Computed values

crystal	space group	case	method	remark	E_surf [J/m²]
AlTa	I41/amd	(101) facet, 10.7 Å film	HSE03	doubtful: it includes the strain energy of another functional's geometry	2.2